crystal & system & theory & remark & result \\
\hline
SiO$_2$/4H-SiC(11-20) stack & O vacancy (charge 0; 0.6 Å into the amorphous SiO2 from the interface; nearest its centre are Si at 1.3 Å, Si at 1.5 Å and O at 2.3 Å) in a stack & PBEsol on HSE06 geometries & atoms' shifts narrowly missed their lab check; one small model of the interface & defect-induced initial-state ΔE$_B$(Si 2p) for one atom at a distance of 1.3 Å from the defect center -0.10 eV; defect-induced initial-state ΔE$_B$(Si 2p) for one atom at a distance of 1.5 Å from the defect center -0.19 eV; initial-state ΔBE(O 1s) due to the defect (avg. of 2 atoms, 2.3 Å from defect center) 0.03 eV; defect-induced initial-state ΔE$_B$(C 1s) for one atom at a distance of 2.6 Å from the defect center 0.20 eV; defect-induced initial-state ΔE$_B$(O 1s) for one atom at a distance of 2.8 Å from the defect center 0.16 eV; defect-induced initial-state ΔE$_B$(Si 2p) for one atom at a distance of 2.8 Å from the defect center 0.02 eV \\
SiO$_2$/Si(001) & P on Si's site with added H (charge +2; 2.7 Å into the Si from the interface; nearest its centre are H at 2.0 Å, P at 2.0 Å and Si at 2.0 Å) in a stack & PBEsol on HSE06 geometries & atoms' shifts narrowly missed their lab check; one small model of the interface & defect-induced initial-state ΔE$_B$(Si 2p) for one atom at a distance of 2.0 Å from the defect center 1.49 eV; defect-induced initial-state ΔE$_B$(Si 2p) for one atom at a distance of 2.2 Å from the defect center 1.51 eV; defect-induced initial-state ΔE$_B$(Si 2p) for one atom at a distance of 2.6 Å from the defect center 1.20 eV; defect-induced initial-state ΔE$_B$(Si 2p) for one atom at a distance of 2.8 Å from the defect center 0.77 eV; defect-induced initial-state ΔE$_B$(Si 2p) for one atom at a distance of 2.9 Å from the defect center 1.48 eV; defect-induced initial-state ΔE$_B$(O 1s) for one atom at a distance of 3.0 Å from the defect center 1.19 eV \\